Calculated properties

the oxygen vacancy with an added fluorine atom near the interface of amorphous Al2O3 deposited on β-Ga2O3(-201) (0.7 Å into the amorphous Al2O3 from interface 2) was studied in HISS (remark: one site in one model; a lower structure may be missing; not checked against measurements), where its passivation reaction energy (negative if exothermic) exchanging atoms with F2 molecules (Fermi level at mid-gap of β-Ga2O3) equals -3.87 eV and its passivation reaction energy (negative if exothermic) from HF, releasing 1/2 H2 (Fermi level at mid-gap of β-Ga2O3) equals -0.83 eV.
Within HISS, a missing oxygen atom with 2 added fluorine atoms near the interface of SiO2 with the polar faces of Al0.25Ga0.75N (1.0 Å into the amorphous SiO2 from interface 1, the metal face, (0001), of Al0.25Ga0.75N against SiO2) (remark: one site in one model; includes a wider rearrangement of the stack; not checked against measurements) is found to have a passivation reaction energy Er (products minus reactants) using F2 molecules as the reference, with the Fermi level halfway between the Al0.25Ga0.75N band edges of -9.68 eV and a passivation reaction energy (negative if exothermic) from 2 HF, releasing H2 (Fermi level at mid-gap of Al0.25Ga0.75N) of -3.60 eV.
a Si dangling bond (backed by three O) with added F near the interface of SiO2 on Si0.5Ge0.5(001) strained to Si (3.2 Å into the amorphous SiO2 from interface 2) was studied in HSE06 (remark: one site in one model; the site was built around H, so may be tight; a lower structure may be missing; not checked against measurements), where its passivation reaction energy Er (products minus reactants) using F2 molecules as the reference, with the Fermi level halfway between the Si0.5Ge0.5 band edges equals -6.17 eV and its ΔE_pass for HF → 1/2 H2 passivation (exothermic < 0), EF at midgap of Si0.5Ge0.5 equals -3.27 eV.
an O vacancy plus F close to the interface between monoclinic-phase HfO2(001) and amorphous SiO2 (1.5 Å into the monoclinic HfO2 from interface 1) was studied in HSE06 (remark: one site in one model; a lower state of another sort isn't counted; not checked against measurements), where its passivation reaction energy (negative if exothermic) exchanging atoms with F2 molecules (Fermi level at mid-gap of monoclinic HfO2) equals -5.94 eV and its passivation reaction energy (negative if exothermic) from HF, releasing 1/2 H2 (Fermi level at mid-gap of monoclinic HfO2) equals -3.04 eV.
Within r2SCAN, an N dangling bond (backed by two Si) with added F near the interface of Si3N4 on the polar faces of GaN (2.5 Å into the amorphous Si3N4 from interface 2, the N face, (000-1), of GaN against Si3N4) (remark: one site in one model; the site was built around H, so may be tight; a lower structure may be missing; the passivant doesn't stay bonded at the defect; the defect moves or rebonds away from this site; not checked against measurements) is found to have a passivation reaction energy Er (products minus reactants) using F2 molecules as the reference, with the Fermi level halfway between the GaN band edges of -4.87 eV and a ΔE_pass for HF → 1/2 H2 passivation (exothermic < 0), EF at midgap of GaN of -2.05 eV.
the oxygen-vacancy–fluorine complex near the interface of o-Hf0.5Zr0.5O2(100) grown on a-SiO2 (1.8 Å into the orthorhombic Hf0.5Zr0.5O2 from interface 1) was studied in HISS (remark: one site in one model; the defect moves or rebonds away from this site; not checked against measurements), where its energy of the passivation reaction with F2 molecules (negative if exothermic), Fermi energy at mid-gap of o-phase Hf0.5Zr0.5O2 equals -2.98 eV and its passivation reaction energy (negative if exothermic) from HF, releasing 1/2 H2 (Fermi level at mid-gap of orthorhombic Hf0.5Zr0.5O2) equals 0.06 eV.
Within r2SCAN, an N vacancy with added F near the interface of Si2N2O on Si(001) (0.2 Å into the Si from interface 1) (remark: one site in one model; not checked against measurements) is found to have a defect passivation energy with chemical potentials set by F2 molecules (Fermi energy at Si midgap, negative if exothermic) of -4.35 eV and a passivation energy with HF, releasing 1/2 H2 (negative if exothermic, Fermi level at Si midgap) of -1.54 eV.
an O vacancy with added 2 F near the interface of SiO2 on Si0.75Ge0.25(001) strained to Si (5.6 Å into the amorphous SiO2 from interface 1) was studied in HISS (remark: one site in one model; its depth differs with its charge; not checked against measurements), where its passivation reaction energy Er (products minus reactants) using F2 molecules as the reference, with the Fermi level halfway between the Si0.75Ge0.25 band edges equals -10.31 eV and its passivation reaction energy (negative if exothermic) from 2 HF, releasing H2 (Fermi level at mid-gap of Si0.75Ge0.25) equals -4.23 eV.
missing O atom with 2 F atoms added, near the boundary of amorphous HfO2 on amorphous InGaZnO4 (2.0 Å into the amorphous InGaZnO4 from interface 2) was studied in HISS (remark: one site in one model; a nearby site is lower; a lower state of another sort isn't counted; a lower structure may be missing; the defect moves or rebonds away from this site; not checked against measurements), where its reaction energy for defect passivation using F2 molecules as source or sink of atoms, Fermi level at the middle of the amorphous InGaZnO4 band gap (exothermic negative) equals -5.45 eV and its passivation energy by reaction with 2 HF molecules and release of H2, negative if exothermic, Fermi level at midgap of amorphous InGaZnO4 equals 0.63 eV.
the V_N + 2F defect close to the Al2SiO5/GaN(0001) interface (1.5 Å into the GaN from interface 1, the Ga face, (0001), of GaN against Al2SiO5) was studied in HSE06 (remark: one site in one model; the defect moves or rebonds away from this site; includes a wider rearrangement of the stack; not checked against measurements), where its passivation reaction energy Er (products minus reactants) using F2 molecules as the reference, with the Fermi level halfway between the GaN band edges equals -5.53 eV and its passivation reaction energy (negative if exothermic) from 2 HF, releasing H2 (Fermi level at mid-gap of GaN) equals 0.28 eV.
a Si dangling bond with two Si back bonds and one O back bond near the Si(001)/HfSiO4 interface after F addition (0.6 Å into the Si from interface 2, the lower (001) face of Si against HfSiO4) was studied in HSE06 (remark: one site in one model; the site was built around H, so may be tight; a lower structure may be missing; not checked against measurements), where its defect passivation energy with chemical potentials set by F2 molecules (Fermi energy at Si midgap, negative if exothermic) equals -5.18 eV and its passivation energy with HF, releasing 1/2 H2 (negative if exothermic, Fermi level at Si midgap) equals -2.27 eV.
an As dangling bond (backed by two Ga and one As) with added F near the interface of Al2O3 on As-terminated GaAs(001) (1.2 Å into the GaAs from interface 2, the lower As-terminated (001) face of GaAs against Al2O3) was studied in r2SCAN (remark: one site in one model; the site was built around H, so may be tight; a lower structure may be missing; the passivant doesn't stay bonded at the defect; the defect moves or rebonds away from this site; its depth differs with its charge; not checked against measurements), where its passivation reaction energy Er (products minus reactants) using F2 molecules as the reference, with the Fermi level halfway between the GaAs band edges equals -3.69 eV and its ΔE_pass for HF → 1/2 H2 passivation (exothermic < 0), EF at midgap of GaAs equals -0.87 eV.
F-decorated O vacancy near the interface of amorphous HfO2 on amorphous Al2O3 (5.0 Å into the amorphous Al2O3 from interface 1) was studied in HSE06 (remark: one site in one model; includes a wider rearrangement of the stack; a lower state of another sort isn't counted; an unsure charge correction; a lower structure may be missing; not checked against measurements), where its reaction energy for defect passivation using F2 molecules as source or sink of atoms, Fermi level at the middle of the amorphous HfO2 band gap (exothermic negative) equals -4.99 eV and its energy change on passivation from HF, evolving 1/2 H2, with the Fermi level at midgap of amorphous HfO2 (exothermic < 0) equals -2.09 eV.
Within HISS, an O vacancy with added 2 F near the interface of SiO2 on relaxed Si0.25Ge0.75(001) (0.0 Å into the amorphous SiO2 from interface 1) (remark: one site in one model; not checked against measurements) is found to have a passivation reaction energy Er (products minus reactants) using F2 molecules as the reference, with the Fermi level halfway between the Si0.25Ge0.75 band edges of -8.63 eV and a passivation reaction energy (negative if exothermic) from 2 HF, releasing H2 (Fermi level at mid-gap of Si0.25Ge0.75) of -2.55 eV.
Within HSE06, a regular As-As bond with added 2 F near the interface of Al2O3 on As-terminated In0.5Ga0.5As(001) (1.2 Å into the In0.5Ga0.5As from interface 1, the upper As-terminated (001) face of In0.5Ga0.5As against Al2O3) (remark: one site in one model; the passivant doesn't stay bonded at the defect; the defect moves or rebonds away from this site; includes a wider rearrangement of the stack; not checked against measurements) is found to have a passivation reaction energy Er (products minus reactants) using F2 molecules as the reference, with the Fermi level halfway between the In0.5Ga0.5As band edges of -8.00 eV and a passivation reaction energy (negative if exothermic) from 2 HF, releasing H2 (Fermi level at mid-gap of In0.5Ga0.5As) of -2.19 eV.